{"compound": "TiMn2Ga5", "space_group": "I4/mmm", "system": "(100) surface, 7.6 Å film", "method": "PBEsol", "net magnetization [Bohr magnetons per atom]": 0.7}
{"compound": "CrTi2Zr2N5", "space_group": "I4mm", "system": "(1 1 0)-oriented surface, 8.7 Å thick layer", "method": "r2SCAN", "remark": "not the ground state", "net magnetization [Bohr magnetons per atom]": 0.3}
{"compound": "hexagonal Pt3U", "system": "(0001)-oriented surface, 7.4 Å thick layer", "method": "rVV10", "net magnetization [Bohr magnetons per atom]": 0.4}
{"compound": "Ni2Cu2Fe2Pd", "space_group": "P-1", "method": "HISS", "net magnetization [Bohr magnetons per atom]": 1.2}
{"compound": "VMnFeCo", "space_group": "F-43m", "system": "(110) surface, 8.0 Å film", "method": "r2SCAN", "remark": "doubtful", "net magnetization [Bohr magnetons per atom]": 1.3}
{"compound": "Au3TiMg2", "space_group": "P4/mmm", "system": "(1 0 1)-oriented surface, 12.1 Å thick layer", "method": "PBEsol", "net magnetization [Bohr magnetons per atom]": 0.2}
{"compound": "BaNd2CoO5", "space_group": "Immm", "method": "mTASK", "net magnetization [Bohr magnetons per atom]": 1.0}
{"compound": "Rb2IrO2F4", "space_group": "C2/m", "system": "(110) surface, 20.7 Å film", "method": "r2SCAN", "net magnetization [Bohr magnetons per atom]": 0.1}
{"compound": "ordered Zr0.75Ti0.25FeH", "space_group": "Fmm2", "method": "PBEsol+SOC", "net magnetization [Bohr magnetons per atom]": 0.3}
{"compound": "GdRbSe2", "space_group": "R-3m", "method": "HSE06", "net magnetization [Bohr magnetons per atom]": 1.8}
{"compound": "CoPdNi2", "space_group": "P-6m2", "system": "(11-20) surface, 3.8 Å film", "method": "HSE06", "net magnetization [Bohr magnetons per atom]": 1.1}
{"compound": "NiCoLa2O6", "space_group": "R-3", "system": "(11-20)-oriented surface, 10.9 Å thick layer", "method": "HSE12s", "remark": "doubtful: the run may have ended in a false, metastable or unconverged electronic or spin state", "net magnetization [Bohr magnetons per atom]": 0.2}
{"compound": "VSe2", "space_group": "Cmce", "system": "sheet, 1 layer", "method": "v2-sregTM", "net magnetization [Bohr magnetons per atom]": 0.3}
{"compound": "Ga4Ni3CoIr4Fe2Hf2", "space_group": "Fmm2", "method": "PBEsol", "net magnetization [Bohr magnetons per atom]": 0.4}
{"compound": "RhCo2", "space_group": "P4/nmm", "system": "(100) surface, 5.2 Å film", "method": "PBEsol", "net magnetization [Bohr magnetons per atom]": 1.4}
{"compound": "VCrRbCl6", "space_group": "P312", "system": "(11-20)-oriented surface, 9.3 Å thick layer", "method": "HSE12s", "net magnetization [Bohr magnetons per atom]": 0.7}